Calculated properties

We ran HSE06 ΔSCF on r2SCAN geometries on a vacancy–Sn defect pair (Va_In–Sn_In) in CuAu-I ordered InGaAs2 (In and Ga in alternate (001) planes (the real alloy is mostly random), charge -2, atom: As with 2 Ga at 2.45 Å and 1 In at 2.61 Å, 2.2 Å from the defect) (remark: such values missed their lab check; one k-point can split like atoms by about 0.3 eV) and found that its EB(As 3d) − EB(As 3d, perfect crystal) is -0.97 eV. When Se on As's site next to Sn on Ga's site in zinc-blende GaAs (F-43m) (charge 0, atom: As with 3 Ga at 2.42 to 2.44 Å and 1 Sn at 2.68 Å, 2.7 Å from the defect) is calculated with HSE06 ΔSCF on r2SCAN geometries (remark: such values missed their lab check; one k-point can split like atoms by about 0.3 eV), the EB(As 3d) − EB(As 3d, perfect crystal) is -0.23 eV.